| compound | symmetry | method | result |
|---|---|---|---|
| tetragonal indium(III) arsenate (InAsO4) | I4_1/a | SevenNet-l3i5 (machine-learned potential) | elastic tensor component C44 27.36 GPa; ν_VRH 0.362; longitudinal wave velocity of the polycrystalline aggregate 5.623 km/s; transverse wave speed cT in a polycrystalline solid 2.612 km/s; Debye temperature ΘD from the average sound velocity 389.4 K |
| trigonal Sn4Ge2SeTe5 | P3m1 | PET-OMat-S (machine-learned potential) | elastic tensor component C44 15.88 GPa; ν_VRH 0.313; longitudinal wave velocity of the polycrystalline aggregate 2.677 km/s; transverse wave speed cT in a polycrystalline solid 1.396 km/s; Debye temperature ΘD from the average sound velocity 148.3 K |
| tetragonal BiSn2Ca | P4/mmm | MACE-MPA-0 (machine-learned potential) | elastic tensor component C44 16.36 GPa; ν_VRH 0.342; longitudinal wave velocity of the polycrystalline aggregate 2.877 km/s; transverse wave speed cT in a polycrystalline solid 1.409 km/s; Debye temperature ΘD from the average sound velocity 153.7 K |
| tetragonal Cu2LaB2C | I4/mmm | PET-MAD-S 1.6 (machine-learned potential) | elastic tensor component C44 57.76 GPa; ν_VRH 0.322; longitudinal wave velocity of the polycrystalline aggregate 5.482 km/s; transverse wave speed cT in a polycrystalline solid 2.809 km/s; Debye temperature ΘD from the average sound velocity 406.3 K |
| rhombohedral AlB4P3As2 | R3m | DFT-PBEsol | elastic tensor component C44 72.76 GPa; ν_VRH 0.210; empirical-model Hv 13.85 GPa; longitudinal wave velocity of the polycrystalline aggregate 8.186 km/s; transverse wave speed cT in a polycrystalline solid 4.960 km/s; Debye temperature ΘD from the average sound velocity 678.1 K |
| hexagonal GaPdMg | P-6m2 | PET-OMat-S (machine-learned potential) | elastic tensor component C44 31.97 GPa; ν_VRH 0.299; longitudinal wave velocity of the polycrystalline aggregate 4.645 km/s; transverse wave speed cT in a polycrystalline solid 2.485 km/s; Debye temperature ΘD from the average sound velocity 322.6 K |
| In5PAs2Sb2 | R3m | PET-MAD-S 1.6 (machine-learned potential) | elastic tensor component C44 21.18 GPa; ν_VRH 0.302; empirical-model Hv 3.530 GPa; longitudinal wave velocity of the polycrystalline aggregate 3.886 km/s; transverse wave speed cT in a polycrystalline solid 2.068 km/s; Debye temperature ΘD from the average sound velocity 220.6 K |
| hexagonal Al3NiPtCuZr3 | P-6 | EAM (force field) | elastic tensor component C44 46.53 GPa; ν_VRH 0.417; longitudinal wave velocity of the polycrystalline aggregate 4.390 km/s; transverse wave speed cT in a polycrystalline solid 1.654 km/s; Debye temperature ΘD from the average sound velocity 216.3 K |